formula  system  theory  Wiberg bond index of the Si–B bond to the leaving group  net atomic charge of the silicon centre from intrinsic atomic orbitals [e]  intrinsic atomic orbital (IAO) charge of the departing boron [e]  Wiberg index of the developing Si···O bond
second transition state in the aqueous cleavage of the Si-B bond of SiH2(OH)-BH3⁻ (a cluster model of boron-doped silicon) by OH⁻ with N(CH3)4⁺  3 further explicit waters, etchant at 1 mol/L, its parts already together, direct path with no adduct; at this point: Si-O forms, Si-B breaks and 2 H transfers  ωB97M-V/SMD//B3LYP-D4  0.17  1.25  -0.37  0.15